Formula & Case & Method & Remark & ⁴⁷Ti QCC [MHz] \\
\hline
anatase (TiO$_2$) & substitutional Ni impurity at the Ti site, charge -1, spin 1/2, about D2d symmetry, nucleus: Ti with 6 O at 1.93 to 2.03 Å, 2.99 Å from the atom with the most spin, mean of 4 alike & PBEsol on HSE06 geometries & not checked against measurements & -4.83 \\